Simulation summary

crystal	method	remark	surface reaction energy ΔE, each adsorbate in its own cell [eV]
the reaction CH2N* → HCN* + H* on Al-terminated NiAl(100)	RPBE//rev-vdW-DF2	not checked against measurements	-0.11
IrF2(a) → IrF(a) + F(a) on the Ir(100) facet	optB88-vdW//rev-vdW-DF2	this method puts whole depositions too far uphill	-0.67